Computed values

With r2SCAN, we obtain for Zn3S2Te in I-4m2 (-1.5% uniaxial strain along [001]) an E_strain of 0.801 meV per atom and a uniaxial stress (tension positive) of -0.672 GPa.
With HISS, we obtain for ordered In₀.₈Ga₀.₂As₀.₂Sb₀.₈ in R3m (at a pressure of 3 GPa) (remark: doubtful) a calculated smallest direct gap of 0.395 eV.
With WC, we obtain for the Ca-Au-Pd compound Ca₂AuPd in Fm3̄m a DOS near EF (about ±0.2 eV) of 0.465 states/eV per atom.
With HSE06, we obtain for α-sodium aluminum dioxide a calculated smallest direct gap of 6.913 eV.
With PET-MAD-S 1.6+D3(BJ) (machine-learned potential), we obtain for BSi₂P in I4̄2d (uniaxial strain ε = +2.4% along [100]) a volume per atom of 15 Å³/atom.
With SevenNet-0 (machine-learned potential), we obtain for the Tl-Sn compound Tl₇Sn₃ in C2/m (remark: doubtful: it relaxed to a cell whose proportions differ from the given one's by over 8%) a B0 of 29 GPa.
With HSE06+BSE, we obtain for BaNbSbO6 in Cm a binding energy of the lowest zero-momentum exciton of 1.150 eV, an excitation energy of the lowest-lying bright excitonic state of 3.703 eV and a real part of the complex refractive index at 589 nm with excitonic effects of 2.053.
Calculations on the Ti-V-Mo compound TiV₂Mo in Fm3̄m with LDA+SOC yield a calculated bandgap energy of 0.0 eV.
With MACE-MPA-0+D3(BJ) (machine-learned potential), we obtain for LiMgTlO₃ (lithium magnesium thallium oxide) in Imm2 a formation energy per atom of -1.8 eV per atom.
With PBEsol, we obtain for PbCd₄Se₅ (lead cadmium selenide) in Imm2 (shear strain of +1.8% between the [100] and [010] directions) (remark: without LO-TO splitting) a highest-frequency Γ mode without LO–TO splitting of 187 cm^-1.
With PBEsol, we obtain for the Hf-V-Ru compound Hf₂VRu in P4/mmm (remark: not the ground state) a volume per atom of 17 Å³/atom.
With r2SCAN, we obtain for Cs₃VO₂S₂ in Imm2 (remark: doubtful: it relaxed to a cell whose proportions differ from the given one's by over 8%) a formation energy per atom of -1.9 eV per atom.